DFT results

| crystal | symmetry | system | theory | surface energy [J/m2] |
|---|---|---|---|---|
| monoclinic TiSe3 | #11 | (1 0 -1) facet | r2SCAN+D4 | 0.27 |
| monoclinic La2MgSnO6 | #14 | (0 1 0) facet | r²SCAN | 1.31 |